Calculated properties

Q: What does LAK on r2SCAN+rVV10 geometries give for 2H-WSe2 (P63/mmc) with a substitutional Re_W density of 6.7×10²⁰ cm⁻³ (4.17% of the W sublattice) (bulk layered crystal, periodic array of neutral dopants, at the undoped r2SCAN+rVV10 lattice, site symmetry mm2, no spin-orbit coupling) (remark: not checked against measurements; another form is close in energy, and other methods may prefer it)?
A: The rhenium character of the conduction band edge is 6.9 % and the energy of the minority-spin conduction band edge relative to the majority-spin edge is -0.064 eV.

Q: What does RPBE on rescaled r2SCAN geometries give for S trapped at a vacancy of Ti in titanium aluminide (TiAl) [P4/mmm] (S next to 4 Ti and 8 Al) (remark: not checked against measurements; run without spin, though r2SCAN would give the crystal moments)?
A: The vacancy trapping energy of interstitial sulfur neglecting zero-point energy (positive when trapping is favorable) is 2.04 eV and the trapping energy of interstitial sulfur at the vacancy (positive if trapping is favourable, including r2SCAN zero-point energy) is 2.07 eV.

Task: estimate the CCSD(T)//ωB97X-D3(BJ) result for the gas-phase ligand exchange Si(CH3)3(N(CH3)2) + AlH3 → SiH(CH3)3 + AlH2(N(CH3)2) (remark: not checked against measurements).
Answer: enthalpic barrier at 298 K from infinitely separated reactants along the singlet reaction path -16.1 kJ/mol

Task: estimate the r2SCAN+rVV10 result for Fe_Ti at the 180° domain wall parallel to (100) in the tetragonal phase of BaTiO3 (with a and b clamped to SrTiO3, charge -1, defect at (0.5, 0.5, 0.5) of the non-polar parent's cell, one defect per 65 Å² of wall, wall moving held flat) (remark: not checked against measurements).
Answer: clean-wall barrier for an equal wall area 0.296 eV

Q: What does rev-vdW-DF2 give for AlI3 adsorbed on Al-terminated θ-CuAl2(001) precovered with 3.8 (Cp) per nm² (1.83 nm² cell) (remark: this method missed its lab check on clean surfaces; the surface itself rearranges; an adsorbed state may be short-lived; the search may have missed a lower arrangement of the layer; the clean surface's cell may differ in width; it binds differently on the clean surface)?
A: The E_ads − E_ads(clean surface), positive if weaker is 0.78 eV.

Q: What does r2SCAN+rVV10 give for the etch step HF(g) → F (on 2 Cu) + H (on 3 Cu) (HF breaking its H-F bond) on Cu (110) surface, no adsorbates (1.08 nm² cell)?
A: The F-H separation at the saddle point (bond broken in the reaction) is 1.28 Å and the ω_imag at the TS, lower bound on its absolute value is 1230 cm^-1.

Q: What does DFT-r2SCAN give for In2O3 (Ia-3) with Mo on 6.25% of the In sites (1.9×10²¹ cm⁻³) (periodic array of neutral dopants, site beside 6 O, at the undoped r2SCAN lattice, site symmetry -3, no spin-orbit coupling) (remark: not checked against measurements; another form is close in energy, and other methods may prefer it; dopant states pin the Fermi level, so the carrier count is an estimate)?
A: The band velocity relative to the undoped band's (corrected for the array's band folding, conduction band, at the level that 0.5 electrons per dopant would reach) is 0.95, the spectral weight kept by the unfolded band (conduction band, at the level that 0.5 electrons per dopant would reach) is 93 %, the share of the band on Mo (conduction band, at the level that 0.5 electrons per dopant would reach) is 3.8 % and the share of the band on the replaced atom before doping (conduction band, at the level that 0.5 electrons per dopant would reach) is 3.7 %.

Q: What does r2SCAN+rVV10 give for a free-standing (100) film of 8 cation layers cut from tetragonal (P42/nmc) Hf0.5Zr0.5O2 (indexed on a 3.6 × 3.6 × 5.2 Å cell, Hf and Zr in alternate planes, with 5 H2O taken up on each face per 37 Å² cell) (remark: not checked against measurements)?
A: The ΔE vs. bulk m-phase (P21/c) and free H2O at 0 K is -136.6 meV per cation and the parent-crystal ΔE vs. bulk monoclinic (P21/c) is 94.5 meV per cation.

Q: What does DFT-PBEsol give for antisite disorder in nickel monoaluminide (NiAl) [Pm-3m] (long-range order parameter 0.51, where 1 is ordered and 0 random) (remark: a cell changed shape, which a film might not allow)?
A: The d_min(Al–Al) is 2.50 Å, the shortest Al–Ni distance is 2.28 Å and the d_min(Ni–Ni) is 2.30 Å.

Q: What does RPBE//r2SCAN+rVV10 give for the reaction O-H* + O-AlCl2* → (O)2AlCl* + HCl (later ligand exchange; following O-H* + AlCl3 → O-AlCl2* + HCl; the grafted Al is bonded to one O and one OH of the surface) on OH-covered a-SiO2 with 4.1 OH nm⁻² (1.45 nm² cell) (remark: r2SCAN+rVV10 missed its lab check on barriers; one patch of a glass that a learned potential made; other bonds change too)?
A: The reverse barrier height with respect to the products in their adsorbed state is 0.31 eV and the overall reaction barrier, maximum energy rise from any state to a subsequent state, including product desorption is 1.41 eV.

Task: estimate the B2GP-PLYP-D3(BJ)//ωB97X-D3(BJ) result for gaseous B(OEt)3 (name: triethoxyborane (TEB)) (remark: not checked against measurements).
Answer: vertical ionization potential 10.15 eV and ionization energy (adiabatic) 9.75 eV

Task: estimate the r2SCAN+rVV10 result for SiMe3(NMe2) adsorbed on bare anatase TiO2(101) (coverage 0.86 per nm², intact).
Answer: d_min(N_ads-Ti_surf) 2.39 Å, largest Δr(Si–N) upon adsorption 0.088 Å, largest Δr(C–N) upon adsorption 0.036 Å and largest Δr(Si–C) upon adsorption -0.011 Å

Task: estimate the rev-vdW-DF2 result for solid Ga(C2H6Se)Cl3 (C2H6Se has SMILES C[Se]C) (molecular crystal, space group Pbcm, 4 formula units per primitive cell) (remark: this method missed its lab check on differences between like compounds; this functional's sublimation energies depend on the pseudopotentials).
Answer: magnitude of the static lattice energy (vibrations neglected) 103.0 kJ/mol, latent heat of sublimation at 298 K 97.5 kJ/mol, E_coh (relative to isolated molecules at the in-crystal geometry) 123.0 kJ/mol and energy of the gas-phase optimised molecule relative to the isolated molecule in its crystal conformation -19.9 kJ/mol

Q: What does ωB97M-V//ωB97X-D3(BJ) give for the gas-phase dissociative ionization e⁻ + AlH2(NHtBu) → AlH2 + NHtBu⁺ (rearranged) + 2 e⁻ (remark: not checked against measurements)?
A: The thermodynamic threshold (T = 0 K) is 9.35 eV.

Q: What does harmonic transition-state theory on RPBE//rev-vdW-DF2 give for H elimination from cyclo[CH2CH2CHCHCH]* on Pt(111) to give CpH* + H*?
A: The log10 kf(200 °C) in s⁻¹ is 5.0, the log10 kf(300 °C) in s⁻¹ is 6.3, the log10 kf(400 °C) in s⁻¹ is 7.3 and the log10 of the site-normalized backward rate constant in s⁻¹ at unit coverages, 300 °C is 5.5.

Task: estimate the DFT-r2SCAN result for Ag migration by the interstitial mechanism in TiB2 [P6/mmm].
Answer: QTAIM charge of Ag in the ground-state configuration -0.87 e, Ag magnetic moment in the lowest-energy configuration 0.0 μB, relaxation volume Ω_rel of the lowest-energy state 25.5 Å^3, shortest Ag-B distance in the lowest-energy state 2.00 Å and shortest Ag-Ti distance in the lowest-energy state 2.49 Å

Task: estimate the PBE0-D3(BJ)/SMD//B3LYP-D4 result for HF-mediated Si–N bond breaking with H3O⁺ participation in the Si(NH2)(OH)2-NH2 cluster model of SiN_x in aqueous media (3 further explicit waters, etchant at 1 mol/L, its parts already together, associative path) (remark: this method missed its lab check).
Answer: relative Gibbs energy of the pre-reactive complex (25 °C, separated reactants as zero) -28.4 kJ/mol, free energy of the Si–O bond-forming transition state TS1 relative to the isolated reactants at 25 °C -11.5 kJ/mol, free energy of intermediate 1 (adduct) at 25 °C with respect to the separated reactants -38.9 kJ/mol, ΔG(separated reactants → TS2) at 25 °C with 2 H transfers in TS2 -30.8 kJ/mol, G_rel of intermediate 2 (adduct, 25 °C, reference: reactants at infinite separation) -87.9 kJ/mol and ΔG‡(TS3) relative to separated reactants (Si–F formation + 3 H transfers, 25 °C) -39.5 kJ/mol

Task: estimate the RPBE//r2SCAN+rVV10 result for the reaction Hf* + F* + SiH4(g) → HfH* + SiH3F(g) at a top Hf atom (originally bonded to 5 F and 1 O) on amorphous HfO2 surface with an F coverage of 6.7 nm⁻² (1.19 nm² cell) (remark: not checked against measurements; one patch of a glass that a learned potential made; the surface is metastable, as it has a lower form).
Answer: ΔE_rxn for the ligand-uptake step 0.80 eV

Task: estimate the B2GP-PLYP-D3(BJ)//ωB97X-D3(BJ) result for the gas-phase dissociative electron attachment e⁻ + Mo(NtBu)2(OH) → Mo(NtBu)(OH)⁻ + NtBu (remark: not checked against measurements; spin-contaminated).
Answer: thermodynamic threshold (T = 0 K) 3.98 eV

Task: estimate the r2SCAN + T-matrix and Boltzmann transport result for rhodium at the carbon position (Rh(C)) in 4H-silicon carbide (4H polytype, quasi-cubic (k) C site, charge +1, no free-carrier scattering, 1e20 defects/cm³, averaged over directions) (remark: this method missed its lab check on dopants that give free carriers; the defect's scattering is probably a little low).
Answer: lattice thermal conductivity at 300 K with a boundary scattering length of 20 nm 23.3 W/mK, lattice thermal conductivity at 300 K with a boundary scattering length of 100 nm 46.5 W/mK and lattice thermal conductivity at 300 K with a boundary scattering length of 1000 nm 71.9 W/mK

Task: estimate the r2SCAN+rVV10 result for wurtzite-structure GaN containing 16.7 at.% zinc and 16.7 at.% titanium relative to total cations ((0001) film at 0% biaxial strain, one quasi-random Ga32Zn8Ti8N48 cell).
Answer: effective coordination number of Ga 3.9, mean interatomic distance from Ga to its bonded neighbors 1.944 Å, effective coordination number of Zn 3.9, mean interatomic distance from Zn to its bonded neighbors 2.022 Å, effective coordination number of Ti 3.9 and mean interatomic distance from Ti to its bonded neighbors 1.925 Å

Q: What does DD-PBE0 give for interstitial F in amorphous In-Ga-Zn-O with an In:Ga:Zn atomic ratio of 2:3:1 (at a site where it rests at charge -1 as a fluoride ion, with F bonded to Ga at 1.99 Å, In at 2.10 Å, Fermi level at the conduction band minimum, against ½F2) (remark: a learned potential made the glass; not checked against measurements; one site in one model)?
A: The energy of formation for charge state -1 is -3.42 eV.

Q: What does LAK on r2SCAN geometries give for an O atom (bonded to 1 Ga and 3 Zn at 1.97 to 2.26 Å) in amorphous Ga-Zn oxide (Ga:Zn = 2:1) (defect-free, quenched sample 2) (remark: such values missed their lab check; a learned potential made the glass)?
A: The nuclear quadrupole coupling constant C_Q of ¹⁷O is 2.77 MHz.

Task: estimate the r2SCAN with HSE06 band edges result for lead at the zirconium position (Pb(Zr)) in monoclinic zirconia [P21/c].
Answer: no-phonon line energy for hole trapping by the defect in charge state -2 2.91 eV, relaxation energy for hole capture in charge state -2 0.78 eV, ⟨ħω⟩ (h⁺ capture, initial q = -2) 65 meV, lower bound on the HR factor for hole capture at charge -2 12.1, classical NMP hole-capture barrier (initial charge state -2) 1.45 eV and emission linewidth at 300 K for hole capture by the -2 charge state 0.58 eV

Task: estimate the optB88-vdW//rev-vdW-DF2 result for CHOH adsorbed on the Ru(0001) surface with 1.9 preadsorbed Cp ligands per nm² (1.59 nm² cell) (remark: the same calculation in rev-vdW-DF2 missed its lab check on clean surfaces; an adsorbed state may be short-lived; the clean surface's cell may differ in width).
Answer: E_ads − E_ads(clean surface), positive if weaker 0.05 eV

Task: estimate the rev-vdW-DF2//r2SCAN+rVV10 result for the reaction Ru(EtCp)2 → C14H17Ru* + H* (by C-H scission, and then H2O leaves to the gas; Ru(EtCp)2 = bis(ethylcyclopentadienyl)ruthenium) at a full inhibitor layer of acetic acid (bound by AcOH + OH* → C2H3O2* + H2O; 5.7 per nm²), less one molecule per cell, on wz-CoO(0001) with 5.7 bridging OH nm⁻², as a model of the native oxide on cobalt (1.40 nm² cell) (remark: not checked against measurements; this method nearly closes the oxide's gap).
Answer: apparent activation energy relative to the separated reactants 0.98 eV, activation energy from the adsorbed state 1.63 eV, shift of the transition-state energy by the inhibitor, inhibited less uninhibited surface, each at its best site 0.77 eV, ΔE_rxn (separated reactants → adsorbed products) 0.86 eV and ΔEr for non-interacting reactants going to non-interacting products 1.96 eV

Task: estimate the DD-RSH-CAM result for Co on Mg's site in MgAl2O4 spinel [Fd-3m].
Answer: shortest Co–O bond length, q = -1 1.98 Å and off-center distance of the Co dopant, charge state -1 0.10 Å

Task: estimate the PBE0-D4//rev-vdW-DF2 result for SnBr4 in solid form (molecular crystal, space group P21/c, 4 formula units per primitive cell) (remark: the same calculation in rev-vdW-DF2 missed its lab check on differences between like compounds).
Answer: magnitude of the static lattice energy (vibrations neglected) 75.0 kJ/mol, latent heat of sublimation at 298 K 70.0 kJ/mol and ΔE_disp (D4 part of the static sublimation energy) 84.2 kJ/mol

Q: What does DFT-r2SCAN give for substitutional H on an O site (H_O) in low-density amorphous InGaZnO4 (5.24 g/cm³) (charge 0, with H bonded to Zn at 1.62 Å, In at 2.23 Å, and 2.76 Å from the nearest O) (remark: a learned potential made the glass)?
A: The H Bader charge is -0.45 e.

Q: What does rev-vdW-DF2 give for the reaction CHCHCHC* → CHCHC* + CH* on Al-terminated RuAl(100)?
A: The C–C separation in the transition state of the bond undergoing scission is 2.47 Å, the magnitude of the imaginary vibrational wavenumber at the saddle point, slab kept rigid is 222 cm^-1, the net QTAIM charge on the adsorbate in the transition state is -3.71 e and the zero-point energy correction to the forward activation energy is -0.13 eV.

Task: estimate the ωB97M-V//ωB97X-D3(BJ) result for the gas-phase dissociative electron attachment e⁻ + HfPh(OMe)3 → HfPh(OMe)2⁻ + OCH3 (remark: not checked against measurements).
Answer: thermodynamic threshold (T = 0 K) 4.90 eV

Task: estimate the LAK on r2SCAN geometries result for an O atom (bonded to 2 Ga and 1 Zn at 1.79 to 1.98 Å) in amorphous In-Ga-Zn oxide (In:Ga:Zn = 2:1:2) (defect-free, quenched sample 3) (remark: such values missed their lab check; a learned potential made the glass).
Answer: nuclear quadrupole coupling constant C_Q of ¹⁷O 2.63 MHz